monoclinic CoAuCu4Sn6 (C2/m, No. 12), (100)-oriented surface, 6.2 Å film by DFT (PBEsol) => surface energy 1.12 J/m2
hexagonal V2W (P6_3/mmc, No. 194), (10-10)-oriented surface, 12.7 Å film by MACE-MPA-0 (machine-learned potential) => surface energy 2.77 J/m2
LuAgTe2 (P-421m), (001) surface, 9.2 Å film by SevenNet-0 (machine-learned potential) => surface energy 0.28 J/m2
tetragonal Rh4Ni (I4/mmm, No. 139), (101)-oriented surface, 7.9 Å film by DFT (PBEsol) => surface energy 2.81 J/m2
hexagonal ScZrSnC (P6_3mc, No. 186), (10-10)-oriented surface, 11.6 Å film by hybrid DFT (HSE06) (remark: doubtful: it includes the strain energy of another functional's geometry) => surface energy 2.13 J/m2
CoNiAs (Pnma), (010) surface, 3.5 Å film by DFT (r2SCAN) => surface energy 1.36 J/m2
tetragonal FeZn2 (I4_1/amd, No. 141), (001)-oriented surface, 10.9 Å film by DFT (PBEsol) => surface energy 2.00 J/m2
monoclinic La2FeCoCGe2 (Cm, No. 8), (010)-oriented surface, 8.0 Å film by DFT-LDA (remark: doubtful: it includes the strain energy of another functional's geometry) => surface energy 1.87 J/m2
orthorhombic ordered Mg0.75Zn0.25Ga (Immm, No. 71), (100)-oriented surface, 4.5 Å film by DFT (PBEsol) => surface energy 0.70 J/m2
La2FeCoO6 (R-3), (11-20) surface, 8.2 Å film by DFT (r2SCAN) => surface energy 1.23 J/m2
cubic ScFeIrRh (F-43m, No. 216), (110)-oriented surface, 8.7 Å film by BEEF-vdW (remark: doubtful: it includes the strain energy of another functional's geometry) => surface energy 1.65 J/m2
tetragonal SrRu2GeAs (I4mm, No. 107), (100)-oriented surface, 4.2 Å film by DFT (r2SCAN) => surface energy 1.58 J/m2
monoclinic Be2ZnSe3 (Cc, No. 9), (010)-oriented surface, 16.9 Å film by PET-OMAD-S (machine-learned potential) => surface energy 0.50 J/m2
rhombohedral Fe6ZrGe4 (R-3m, No. 166), (0001)-oriented surface, 13.1 Å film by r2SCAN+rVV10 (remark: not the ground state) => surface energy 1.78 J/m2
tetragonal TiW2 (I4/mmm, No. 139), (101)-oriented surface, 11.9 Å film by EAM (force field) => surface energy 2.39 J/m2
tetragonal HfPd4Au4 (I4/mmm, No. 139), (001)-oriented surface, 7.8 Å film by DFT (r2SCAN) => surface energy 1.66 J/m2